{"compound": "Ni3O4", "space_group": "Cmmm", "method": "r2SCAN+U", "largest site-resolved magnetic moment [Bohr magnetons]": 1.66, "saturation magnetization [T]": 0.00, "lowest energy among non-FM spin configurations, referenced to FM [meV per magnetic atom]": -105}
{"compound": "HfTi2Ni9", "space_group": "C2/m", "system": "no spin", "method": "r²SCAN", "ΔH_f [eV/atom]": -0.47}
{"compound": "Cs2TlRuF6", "space_group": "Fm-3m", "method": "r²SCAN", "volumetric mass density [g/cm³]": 5.69, "energy relative to competing phases [meV atom⁻¹]": 17, "E_coh [eV/atom]": 3.91}
{"compound": "gamma-CuI", "space_group": "F-43m", "method": "HSE", "calculated E_g^dir [eV]": 2.67, "experiment": "band gap 2.95 eV (298 K)"}
{"compound": "AuGaSn", "space_group": "P4/nmm", "method": "r²SCAN", "volume per atom [Å³ per atom]": 22.0}
{"compound": "CsBa2Br5", "space_group": "I4/mcm", "method": "DD-RSH-CAM with spin-orbit coupling", "calculated bandgap energy [eV]": 6.71}
{"compound": "MoOs2Ir", "space_group": "Cmcm", "method": "GGA-PBE", "ΔH_f [eV/atom]": -0.20}
{"compound": "Rb5TlO4", "space_group": "Pmmn", "method": "r²SCAN", "ΔH_f [eV/atom]": -1.17}
{"compound": "ErSCl", "space_group": "Pmmn", "method": "GGA-PBE", "remark": "4f moments left out", "net spin moment [μ_B/atom]": 0.00}
{"compound": "HfV2S4", "space_group": "C2/m", "system": "spin-restricted", "method": "r²SCAN", "volume per atom [Å³ per atom]": 16.9}
{"compound": "LiCuO", "space_group": "I4/mmm", "method": "r2SCAN+rVV10, under hydrostatic pressure", "B (hydrostatic compression) [GPa]": 81}
{"compound": "KAc2CuSe4", "space_group": "Cmcm", "method": "r2SCAN+rVV10", "net spin moment [μ_B/atom]": 0.00}
{"compound": "K2PtC2", "space_group": "P-3m1", "method": "r2SCAN+rVV10", "volumetric mass density [g/cm³]": 4.25, "E_coh [eV/atom]": 4.82}
{"compound": "Cs2TlAgF6", "space_group": "Fm-3m", "method": "r2SCAN+rVV10", "net spin moment [μ_B/atom]": 0.00}
{"compound": "ScPt2Ge", "space_group": "P63/mmc", "method": "r²SCAN", "net spin moment [μ_B/atom]": 0.00}
{"compound": "RbFe4Ni3As2", "space_group": "R-3m", "method": "r²SCAN", "volume per atom [Å³ per atom]": 16.1}